RPBE gives Ta segregated to the Σ3 (111)[11̄0] symmetric tilt GB in body-centred cubic W (1.44 solute atoms/nm²) (remark: the same calculation in r2SCAN missed its lab check) an energy change on moving the solute from its most stable bulk W site to the most stable segregation site (negative if bound) of -0.19 eV.